* AuBi2 (I4/mmm): G₀W₀@r²SCAN inelastic lifetime τ of 2 eV electrons in the G0W0 approximation 7.7 fs, G0W0 electron inelastic mean free path at 2 eV 7.6 nm, G0W0 electron inelastic mean free path at 5 eV 2.1 nm, G0W0 quasiparticle lifetime of holes 2 eV below the Fermi level 8.8 fs, inelastic scattering length of holes at 2 eV in the G0W0 approximation 6.3 nm
* Ag3Au2Sn (Fddd), (013) surface: DFT (PBEsol) surface energy per unit area 0.83 J/m2
* tetragonal Al₂GeTe (I4̄2d), temperature: 600, bands: hse06, doping: 19: Boltzmann transport at a constant relaxation time (r²SCAN's bands fitted to HSE06's, with spin-orbit coupling) Seebeck coefficient at 600 K and a hole concentration of 10¹⁹ cm⁻³ in the constant relaxation time approximation 379 μV/K, transport effective mass at a hole density of 10¹⁹ cm⁻³ and 600 K 0.53 m0, p-type complexity factor Nv*K* at 600 K and p = 10¹⁹ cm⁻³ 2.4, peak thermoelectric power factor (PF) for holes at 600 K with a constant relaxation time of 10 fs 32.8 μW/(cm K²), maximum p-type power factor along the best axis at 600 K (τ = 10 fs) 34.3 μW/(cm K²), p-type PF_best/PF_worst at 600 K and the optimal doping for the best axis 1.2
* A15 V₃Co (210) surface, ISPIN = 1: DFT (r2SCAN) surface energy per unit area 3.23 J/m2
* monoclinic Mg₃WO₆ (P2₁/c): hybrid DFT (HSE06) calculated smallest direct band-gap energy Eg,dir 4.78 eV, calculated band gap with SOC 4.69 eV, ρ 5.75 g/cm3, energy above the convex hull of competing phases 64 meV atom⁻¹
* orthorhombic SmPtGa (101) surface (Pnma): DFT (r2SCAN) surface energy per unit area 1.13 J/m2
* orthorhombic AgZn₂F₅ (Cmcm): r²SCAN0 (remark: without LO-TO splitting) maximum zone-center phonon frequency (no LO-TO splitting) 482 cm⁻¹
* Zn4O(AsO4)2 (P21/c): r²SCANh high-frequency relative permittivity 3.35, lowest zone-center optical phonon frequency 65 cm⁻¹, maximum zone-center phonon frequency with LO-TO splitting 930 cm⁻¹